First-principles data

Cs2MgPbAsP in Pmm2
functional: hybrid DFT (HSE06)
remark: doubtful: it includes the strain energy of another functional's geometry
energy of mixing from Cs2MgPbP2 and Cs2MgPbAs2 in the P-4m2 structure: 2.088 meV/atom